Computed values

We ran DFT-r2SCAN on orthorhombic In2Ba3TeO9 (space group Immm) and found that its hole mass (along a) is 0.43 m_e and its hole mass (along c) is 21 m_e.

We ran DFT-r2SCAN on orthorhombic Ir5TaTi6 (space group Immm) and found that its volume is 15 Å³/atom.